Simulation summary

We ran r2SCAN+rVV10 on C12H16CdN2S8 (C2/m, No. 12) and found that its CBM effective mass is 1.73 m₀. When RhPdNi2Si2 (P4mm) is calculated with BEEF-vdW, the E_f is -0.66 eV/atom. When SrCaMg4Al4N8 (P1, No. 1) is calculated with HSE06 hybrid DFT, the longest center-to-vertex distance in the Sr coordination polyhedron is 2.836 angstrom. When Ba6Se4S (C2/m, No. 12) (under biaxial strain of +2% in the (100) plane) is calculated with r2SCAN meta-GGA, the lattice parameter along the a axis is 7.996 angstrom, the lattice constant b is 14.25 angstrom, the c-axis lattice parameter is 8.260 angstrom, the density is 4.411 g/cm³, the average nearest-neighbour interatomic distance is 3.283 angstrom and the shortest S–neighbor distance in the first coordination shell is 3.230 angstrom.